r2SCAN+rVV10 gives K2TaBr2Cl4 (C2/m) an electron mass (at 10° from a) of 2.2 m_e, an electron mass (along b) of 4.3 m_e and an electron mass (at 10° from the normal to the ab plane) of 7.4 m_e.
r²SCAN predicts that Ti4BiN (Cmcm) has a nearest neighbours (Ti–N) of 2.03 Å and a nearest neighbours (Ti–Bi) of 2.89 Å.